First-principles data

r2SCAN gives dissolved Al in Nb4N3 [I4/mmm] (rich limits set by the pure elements or spontaneous vacancies, ignoring other compounds) (remark: this method missed its lab check) an equilibrium activation energy of diffusion by Nb vacancies, from its most stable site (Nb-rich) of 4.97 eV and an equilibrium activation energy of diffusion by Nb vacancies, from its most stable site (N-rich) of 3.34 eV.

r2SCAN gives Si in solid solution in Nb2N [P-31m, No. 162] (chemical-potential range limited by precipitation of the pure elements or by vacancies forming spontaneously, without other compounds as competing phases) (remark: this method missed its lab check) an equilibrium activation energy of diffusion by Nb vacancies, from its most stable site (Nb-rich) of 6.61 eV and an equilibrium activation energy of diffusion by Nb vacancies, from its most stable site (N-rich) of 3.67 eV.